r2SCAN predicts that RbKInF5 in Pmmm has an average electron effective mass of 0.63 m₀. HSEsol gives BaN2 (barium pernitride) in C2/c (at the lattice parameters of RaN2) an average DOS within approximately ±0.2 eV of the Fermi level of 0.406 states/eV per atom. r2SCAN gives Ca1 Pd2 Zn2 in I4/mmm a ρλ along the c-axis of 21.70 10⁻¹⁶ Ω m². PBEsol predicts that CdHf3N4 in Pm-3m has a ν (Hill average) of 0.253, a polycrystalline longitudinal sound velocity of 6.040 km s⁻¹, a transverse elastic wave velocity in the polycrystal of 3.472 km s⁻¹ and an elastic Debye temperature θD of 504.8 K. OFR2 predicts that Cu3 Ti1 in Fm-3m has an average DOS within approximately ±0.2 eV of the Fermi level of 0.726 states/eV per atom and an average electron speed at the Fermi level of 3.399 10⁵ m/s. PBEsol gives I3 K1 V1 in P6_3/mmc (remark: not the ground state; doubtful: the gap is so narrow that the bands may be inverted) a hole effective mass (harmonic mean over directions) of 2.614 m₀. AM05 gives In1 Sn2 Ti6 in P-62m a cell volume per atom of 18.5 Å³/atom. r2SCAN gives orthorhombic cesium lead bromide (uniaxial strain ∥ [100]: +1.2%) an energy difference ΔE with respect to the unstrained lattice of 0.200 meV per atom and a σ (uniaxial, tension positive) of 0.134 GPa. SevenNet-0 (machine-learned potential) gives Cs4RbCuO2Te in P4/mmm (+2.25% shear strain between [110] and [001]) a frequency of the lowest Γ-point optical mode (negative values denote imaginary frequencies) of 30.02 1/cm. HSE06 predicts that MgZnTe2 in P-4m2 (+1.5% biaxial strain in the (100) plane, other dimensions held) has a computed minimum vertical band gap of 2.320 eV. HISS gives ordered AgGaS0.5Se1.5 in C2 a cell volume per atom of 23.9 Å³/atom. LAK gives ordered BiAl0.5Ga0.5O3 in Cm (remark: doubtful: it includes the strain energy of another functional's geometry) an enthalpy of mixing ΔH_mix from the Cm end members BiGaO3 and BiAlO3 of 3.577 meV per atom.